Simulation summary

clean TiN(100) slab versus an a-Si3N4 slab with mixed termination (4.3 NH2 + 4.3 NH per nm²), initial uptake of tricarbonyl(trimethylenemethane)ruthenium after the inhibitor aniline (100 Pa; a layer with a one-molecule gap in each cell wherever it stays), precursor partial pressure 10 Pa by transition-state theory on optB88-vdW//r²SCAN+rVV10 (no better than guessing on published processes) (remark: r2SCAN+rVV10 missed its lab check on sticking probabilities; first steps on ideal surfaces, not a film's selectivity; one patch of a glass that a learned potential made; the limits are for a further step that takes 1 s or no time; the slab has a lower form; this approach missed its lab check on selectivity; uptake on TiN(100) is rough) -> lower limit of log10 of the uptake rate on TiN(100) over that on Si3N4 (150 °C) -10.6, lower limit of log10 of the uptake rate on TiN(100) over that on Si3N4 (250 °C) -11.1, lower limit of log10 of the uptake rate on TiN(100) over that on Si3N4 (350 °C) -11.4, upper limit of log10 of the uptake rate on TiN(100) over that on Si3N4 (150 °C) 2.5, upper limit of log10 of the uptake rate on TiN(100) over that on Si3N4 (250 °C) 3.0, upper limit of log10 of the uptake rate on TiN(100) over that on Si3N4 (350 °C) 2.2